DFT results

| Formula | Case | Method | Remark | Gallium 2p core-level binding energy minus its mean value in the film without defects [eV] |
|---|---|---|---|---|
| a-In-Ga-O (cation ratio In:Ga = 1:5) | Ga atom (with a share of the trapped electrons; neighbours O at 1.88, 1.91 and 1.93 Å; nearest metal In at 2.66 Å; 1.38 Å from the defect) at an O vacancy (charge 0; the missing O was bonded to 1 In and 2 Ga; nearest metals Ga at 1.4 Å, In at 2.0 Å, Ga at 2.7 Å, Ga at 2.9 Å and Ga at 3.3 Å) | HSE06 ΔSCF on r²SCAN geometries | not checked against measurements; a learned potential made the glass | -0.53 |